Ba3 N2 Sb2 Sr3 (space group P6$_{3}$/mmc), carbon replacing nitrogen (C$_{N}$) / r2SCAN+rVV10 with HSE06 band edges / ZPL for capture of a valence-band hole (initial charge state -1) 0.84 eV / lattice relaxation energy for hole capture by the -1 charge state 0.32 eV / average phonon energy for hole capture in charge state -1 26 meV / lower bound on the Huang–Rhys factor S for hole capture in charge state -1 12.0 / ΔE$_{b}$ (classical, nonradiative hole capture, q = -1) 0.22 eV / vertical emission energy for radiative hole capture by the -1 state 0.52 eV
4H-SiC (space group P6$_{3}$mc), carbon vacancy (V$_{C}$), position 2a, x/a = 0, y/b = 0, z/c = 0.19 / DD-RSH-CAM (remark: further charges may be stable) / ZPL for capture of a valence-band hole (initial charge state +1) 1.81 eV / lattice relaxation energy for hole capture by the +1 charge state 0.60 eV / average phonon energy for hole capture in charge state +1 60 meV / lower bound on the Huang–Rhys factor S for hole capture in charge state +1 9.9 / ΔE$_{b}$ (classical, nonradiative hole capture, q = +1) 0.62 eV / vertical emission energy for radiative hole capture by the +1 state 1.22 eV